Calculated properties

Calculations on Ga3Mg13 in #38 with r2SCAN yield a PDOS(E_F) of gallium 4s orbitals per eV per atom of Ga of 0.080 and a PDOS(E_F) of gallium 4p orbitals per eV per atom of Ga of 0.46.

Calculations on TiNb6Rh in Cmmm with r2SCAN yield a PDOS(E_F) of titanium 3d orbitals per eV per atom of Ti of 1.55, a PDOS(E_F) of niobium 4d orbitals per eV per atom of Nb of 0.87 and a PDOS(E_F) of rhodium 4d orbitals per eV per atom of Rh of 0.42.

With r2SCAN, we obtain for Ga4MgZn4 in #139 a PDOS(E_F) of zinc 3d orbitals per eV per atom of Zn of 0.009, a PDOS(E_F) of gallium 4s orbitals per eV per atom of Ga of 0.12 and a PDOS(E_F) of gallium 4p orbitals per eV per atom of Ga of 0.31.

With r2SCAN, we obtain for BiIn3Mg12 in #123 a PDOS(E_F) of indium 5s orbitals per eV per atom of In of 0.063, a PDOS(E_F) of indium 5p orbitals per eV per atom of In of 0.76, a PDOS(E_F) of bismuth 6s orbitals per eV per atom of Bi of 0.024 and a PDOS(E_F) of bismuth 6p orbitals per eV per atom of Bi of 0.36.

Calculations on NiPd3Si4 in P21/m with r2SCAN yield a PDOS(E_F) of nickel 3d orbitals per eV per atom of Ni of 0.35, a PDOS(E_F) of palladium 4d orbitals per eV per atom of Pd of 0.15 and a PDOS(E_F) of silicon 3p orbitals per eV per atom of Si of 0.23.

With r2SCAN, we obtain for AlGe6Y2 in #12 a PDOS(E_F) of yttrium 4d orbitals per eV per atom of Y of 0.40, a PDOS(E_F) of aluminum 3p orbitals per eV per atom of Al of 0.065, a PDOS(E_F) of germanium 4s orbitals per eV per atom of Ge of 0.046 and a PDOS(E_F) of germanium 4p orbitals per eV per atom of Ge of 0.17.

Calculations on Y6Rh5Ir in Cmmm with r2SCAN yield a PDOS(E_F) of yttrium 4d orbitals per eV per atom of Y of 0.24, a PDOS(E_F) of rhodium 4d orbitals per eV per atom of Rh of 0.40 and a PDOS(E_F) of iridium 5d orbitals per eV per atom of Ir of 0.34.

With r2SCAN, we obtain for YGe2 in Cmmm a PDOS(E_F) of yttrium 4d orbitals per eV per atom of Y of 0.43, a PDOS(E_F) of germanium 4s orbitals per eV per atom of Ge of 0.025 and a PDOS(E_F) of germanium 4p orbitals per eV per atom of Ge of 0.33.

With r2SCAN, we obtain for Ca3Mg2Zn in P4/mmm a PDOS(E_F) of calcium 3d orbitals per eV per atom of Ca of 0.78 and a PDOS(E_F) of zinc 3d orbitals per eV per atom of Zn of 0.006.

With r2SCAN, we obtain for Ga3Ir2RhTi3 in #189 a PDOS(E_F) of titanium 3d orbitals per eV per atom of Ti of 0.25, a PDOS(E_F) of rhodium 4d orbitals per eV per atom of Rh of 0.099, a PDOS(E_F) of iridium 5d orbitals per eV per atom of Ir of 0.053, a PDOS(E_F) of gallium 4s orbitals per eV per atom of Ga of 0.006 and a PDOS(E_F) of gallium 4p orbitals per eV per atom of Ga of 0.10.

Calculations on Fe3Ni5 in #65 with r2SCAN yield a PDOS(E_F) of iron 3d orbitals per eV per atom of Fe of 0.39 and a PDOS(E_F) of nickel 3d orbitals per eV per atom of Ni of 0.44.

Calculations on Ca2MnO6Rh in #11 with r²SCAN+U yield a PDOS(E_F) of calcium 3d orbitals per eV per atom of Ca of 0.026, a PDOS(E_F) of manganese 3d orbitals per eV per atom of Mn of 0.092, a PDOS(E_F) of rhodium 4d orbitals per eV per atom of Rh of 1.68 and a PDOS(E_F) of oxygen 2p orbitals per eV per atom of O of 0.26.

Calculations on Cu3SiSr2 in #25 with r2SCAN yield a PDOS(E_F) of strontium 4d orbitals per eV per atom of Sr of 0.56, a PDOS(E_F) of copper 3d orbitals per eV per atom of Cu of 0.13 and a PDOS(E_F) of silicon 3p orbitals per eV per atom of Si of 1.07.

With r²SCAN+rVV10, we obtain for PtTe6V2 in #12 a PDOS(E_F) of platinum 5d orbitals per eV per atom of Pt of 0.093, a PDOS(E_F) of vanadium 3d orbitals per eV per atom of V of 1.57, a PDOS(E_F) of tellurium 5s orbitals per eV per atom of Te of 0.009 and a PDOS(E_F) of tellurium 5p orbitals per eV per atom of Te of 0.35.

Calculations on YFeAl3 in Pnma with r2SCAN yield a PDOS(E_F) of yttrium 4d orbitals per eV per atom of Y of 0.51, a PDOS(E_F) of iron 3d orbitals per eV per atom of Fe of 0.66 and a PDOS(E_F) of aluminum 3p orbitals per eV per atom of Al of 0.17.

With r2SCAN, we obtain for P5V2 in #62 a PDOS(E_F) of vanadium 3d orbitals per eV per atom of V of 0.95 and a PDOS(E_F) of phosphorus 3p orbitals per eV per atom of P of 0.12.

Calculations on B2CuHf2 in #65 with r2SCAN yield a PDOS(E_F) of hafnium 5d orbitals per eV per atom of Hf of 0.58, a PDOS(E_F) of copper 3d orbitals per eV per atom of Cu of 0.17 and a PDOS(E_F) of boron 2p orbitals per eV per atom of B of 0.12.

With r2SCAN, we obtain for AuPd5Sn3 in #193 a PDOS(E_F) of palladium 4d orbitals per eV per atom of Pd of 0.21, a PDOS(E_F) of gold 5d orbitals per eV per atom of Au of 0.071, a PDOS(E_F) of tin 5s orbitals per eV per atom of Sn of 0.051 and a PDOS(E_F) of tin 5p orbitals per eV per atom of Sn of 0.33.

Calculations on Au2Ge2PtSn2 in #12 with r2SCAN yield a PDOS(E_F) of platinum 5d orbitals per eV per atom of Pt of 0.17, a PDOS(E_F) of gold 5d orbitals per eV per atom of Au of 0.10, a PDOS(E_F) of tin 5s orbitals per eV per atom of Sn of 0.094, a PDOS(E_F) of tin 5p orbitals per eV per atom of Sn of 0.34, a PDOS(E_F) of germanium 4s orbitals per eV per atom of Ge of 0.056 and a PDOS(E_F) of germanium 4p orbitals per eV per atom of Ge of 0.33.

With r2SCAN, we obtain for Fe2NPSr in #63 a PDOS(E_F) of strontium 4d orbitals per eV per atom of Sr of 0.039, a PDOS(E_F) of iron 3d orbitals per eV per atom of Fe of 0.23, a PDOS(E_F) of phosphorus 3p orbitals per eV per atom of P of 0.028 and a PDOS(E_F) of nitrogen 2p orbitals per eV per atom of N of 0.063.

Calculations on Mg2MnN4V in #31 with r2SCAN yield a PDOS(E_F) of manganese 3d orbitals per eV per atom of Mn of 0.53, a PDOS(E_F) of vanadium 3d orbitals per eV per atom of V of 0.20 and a PDOS(E_F) of nitrogen 2p orbitals per eV per atom of N of 0.13.

With r2SCAN, we obtain for IrLaY in #12 a PDOS(E_F) of lanthanum 5d orbitals per eV per atom of La of 1.34, a PDOS(E_F) of lanthanum 4f orbitals per eV per atom of La of 0.075, a PDOS(E_F) of yttrium 4d orbitals per eV per atom of Y of 0.85 and a PDOS(E_F) of iridium 5d orbitals per eV per atom of Ir of 0.31.

Calculations on NSbSnY4 in #63 with r²SCAN+rVV10 yield a PDOS(E_F) of yttrium 4d orbitals per eV per atom of Y of 0.66, a PDOS(E_F) of tin 5s orbitals per eV per atom of Sn of 0.006, a PDOS(E_F) of tin 5p orbitals per eV per atom of Sn of 0.13, a PDOS(E_F) of antimony 5s orbitals per eV per atom of Sb of 0.006, a PDOS(E_F) of antimony 5p orbitals per eV per atom of Sb of 0.072 and a PDOS(E_F) of nitrogen 2p orbitals per eV per atom of N of 0.052.

Calculations on AsMn3 in #63 with r2SCAN yield a PDOS(E_F) of manganese 3d orbitals per eV per atom of Mn of 0.62, a PDOS(E_F) of arsenic 4s orbitals per eV per atom of As of 0.005 and a PDOS(E_F) of arsenic 4p orbitals per eV per atom of As of 0.065.

With r2SCAN, we obtain for NRhV3 in #221 a PDOS(E_F) of vanadium 3d orbitals per eV per atom of V of 0.84, a PDOS(E_F) of rhodium 4d orbitals per eV per atom of Rh of 0.50 and a PDOS(E_F) of nitrogen 2p orbitals per eV per atom of N of 0.031.

With r2SCAN, we obtain for InLa2Ni3Si4 in #115 a PDOS(E_F) of lanthanum 5d orbitals per eV per atom of La of 0.42, a PDOS(E_F) of lanthanum 4f orbitals per eV per atom of La of 0.078, a PDOS(E_F) of nickel 3d orbitals per eV per atom of Ni of 0.40, a PDOS(E_F) of indium 5s orbitals per eV per atom of In of 0.017, a PDOS(E_F) of indium 5p orbitals per eV per atom of In of 0.12 and a PDOS(E_F) of silicon 3p orbitals per eV per atom of Si of 0.23.

With r²SCAN+rVV10, we obtain for Ca3FSb2 in #62 a PDOS(E_F) of calcium 3d orbitals per eV per atom of Ca of 0.074, a PDOS(E_F) of antimony 5s orbitals per eV per atom of Sb of 0.005, a PDOS(E_F) of antimony 5p orbitals per eV per atom of Sb of 0.32 and a PDOS(E_F) of fluorine 2p orbitals per eV per atom of F of 0.002.

Calculations on La2PtSi3 in #191 with r2SCAN yield a PDOS(E_F) of lanthanum 5d orbitals per eV per atom of La of 0.76, a PDOS(E_F) of lanthanum 4f orbitals per eV per atom of La of 0.085, a PDOS(E_F) of platinum 5d orbitals per eV per atom of Pt of 0.24 and a PDOS(E_F) of silicon 3p orbitals per eV per atom of Si of 0.25.

With r2SCAN, we obtain for Al2CuFe in #123 a PDOS(E_F) of iron 3d orbitals per eV per atom of Fe of 0.91, a PDOS(E_F) of copper 3d orbitals per eV per atom of Cu of 0.070 and a PDOS(E_F) of aluminum 3p orbitals per eV per atom of Al of 0.24.

With r2SCAN, we obtain for hexagonal close-packed thulium a PDOS(E_F) of thulium 5d orbitals per eV per atom of Tm of 0.75.

Calculations on Al2EuPd3 in #191 with r2SCAN yield a PDOS(E_F) of europium 5d orbitals per eV per atom of Eu of 0.49, a PDOS(E_F) of europium 4f orbitals per eV per atom of Eu of 0.75, a PDOS(E_F) of palladium 4d orbitals per eV per atom of Pd of 0.12 and a PDOS(E_F) of aluminum 3p orbitals per eV per atom of Al of 0.31.

Calculations on Ni9RhTi2 in #123 with r2SCAN yield a PDOS(E_F) of titanium 3d orbitals per eV per atom of Ti of 0.32, a PDOS(E_F) of nickel 3d orbitals per eV per atom of Ni of 0.65 and a PDOS(E_F) of rhodium 4d orbitals per eV per atom of Rh of 1.53.